Computed values

compound  space group  system  method  remark  result
aqueous-phase Hf–N bond scission by F⁻ in the model cluster Hf(OH)3-NHHf(OH)3 for the oxidised surface of hafnium nitride  -  3 extra explicit H2O, [etchant] = 1 M, incoming ligand coordinates to the metal first  LC-ωPBE-D3(BJ)/SMD//B3LYP-D4  this method missed its lab check; the metal has fewer neighbors than in many solids, so may react far more easily than its film; the metal may hold too few waters; ωB97M-V's barriers on metals are below measured ones; forms with a further bridge, which can be much lower, were left out  overall free-energy barrier ΔG‡ (25 °C, largest climb from the reactants or any earlier minimum) 89.8 kJ mol⁻¹; lg(k/s⁻¹) per bond from Eyring theory at 25 °C and c(etchant) = 1 mol/L -2.9
gas-phase dissociation Si(OH)(OMe)3⁺ → Si(OMe)3 + OH⁺  -  -  ωB97M-V//ωB97X-D3(BJ)  not checked against measurements  dissociation energy at 0 K 9.22 eV
(2×1) Si(100) with H on every dimer atom, one each  -  etch step (*Si)2(*SiH)SiH + HF(g) → (*Si)(*SiH)SiHF + *SiH (HF breaking the Si-Si back bond), lateral cell area of 1.18 nm²  transition-state theory on rev-vdW-DF2//r²SCAN+rVV10  r2SCAN+rVV10 missed its lab check on barriers  base-10 logarithm of the forward rate per unoccupied site in s⁻¹, from the gas at 1 Torr, 25 °C -17.9; base-10 logarithm of the forward rate per unoccupied site in s⁻¹, from the gas at 1 Torr, 250 °C -8.8; base-10 logarithm of the forward rate per unoccupied site in s⁻¹, from the gas at 1 Torr, 600 °C -3.8; lg(k/s⁻¹) at 25 °C, reactant already adsorbed -11.6; lg(k/s⁻¹) at 250 °C, reactant already adsorbed -1.4
*CH2F2 → *CHF2 + *H over Ir(211)  -  -  r²SCAN+rVV10//rev-vdW-DF2  not checked against measurements  energy of reaction with all species adsorbed separately -1.06 eV
gaseous TiBr3  -  name: titanium tribromide  ωB97M-V//ωB97X-D3(BJ)  unsure, as CCSD(T) disagrees  vertical ionization potential 9.18 eV
amorphous In-Zn oxide (In:Zn = 1:1)  -  O atom (bonded to 2 In and 1 Zn at 1.91 to 2.05 Å), defect-free, quenched sample 1  HSE06 on r²SCAN geometries  such values missed their lab check; a learned potential made the glass  ¹⁷O NMR quadrupolar coupling parameter C_Q 5.49 MHz
amorphous InGaZnO4 quenched at 270 K/ps  -  O atom (bonded to 1 In and 2 Ga; to 1 In, 2 Ga and 1 Zn without the defect; 3.42 Å from the defect) at an O vacancy holding one H (charge +1; as H on metal; the missing O was bonded to 1 In, 1 Ga and 2 Zn; nearest metals Ga at 1.9 Å, In at 2.2 Å, Zn at 2.3 Å, Zn at 2.5 Å and Zn at 3.6 Å)  HSE06 on r²SCAN geometries  such values missed their lab check; a learned potential made the glass; includes a lasting rearrangement of the glass  ¹⁷O NMR quadrupolar coupling parameter C_Q 5.05 MHz
tetragonal (P42/nmc) ZrO2 with Al on 6.25% of the cation sites, compensating vacancies on 1.56% of the O sites and uncompensated vacancies on 3.12% of the O sites  -  stress-free, one quasi-random Zr30Al2O61 cell  r²SCAN+rVV10  not checked against measurements  Hill-averaged bulk modulus 190 GPa; shear modulus (Voigt–Reuss–Hill average) 67 GPa
an isolated pair of neutral Ag and Cs atoms  -  lowest electronic state found, relative to the separate atoms  scalar-relativistic r²SCAN  not checked against measurements  pair interaction energy at an interatomic distance of 1.4 Å 50.13 eV; pair interaction energy at an interatomic distance of 1.5 Å 33.21 eV; pair interaction energy at an interatomic distance of 1.6 Å 22.01 eV; pair interaction energy at an interatomic distance of 1.8 Å 9.463 eV; pair interaction energy at an interatomic distance of 2 Å 3.714 eV; pair interaction energy at an interatomic distance of 2.2 Å 0.999 eV
a free-standing (110) film of 8 cation layers cut from tetragonal (P42/nmc) HfO2  -  indexed on a 3.6 × 3.6 × 5.2 Å cell, bare  r²SCAN+rVV10  not checked against measurements; it may have no barrier to the lower form; only metastable; the k-mesh can miss a band edge  electron affinity measured from the bulk EC to the mean of the two surface vacuum levels 3.04 eV
monoclinic O2Zr  P2_1/c  Pb(Zr) center, charge -2, atom: O with 2 Zr at 1.96 to 2.08 Å and 1 Pb at 2.29 Å, 2.3 Å from the defect  HSE06 ΔSCF on r²SCAN geometries  such values missed their lab check  O 1s binding energy shift with respect to the corresponding site in the pristine bulk -0.87 eV; O 1s core-level binding energy shift relative to the average over O sites in the perfect crystal -1.12 eV
aqueous conversion of [Zn(C2H4N4)(H2O)5]²⁺ (octahedral, singlet, ligand bound by 1 ring N, protonated at ring N) to [Zn(C2H4N4)(H2O)4]²⁺ (trigonal bipyramidal, singlet, ligand bound by 1 ring N, protonated at ring N)  -  balanced by liquid water; ligand, in any protonation state: 3-amino-1,2,4-triazole  ωB97M-V/SMD//B3LYP-D4 with no outer waters  not checked against measurements  ΔG° at 25 °C 10.0 kJ mol⁻¹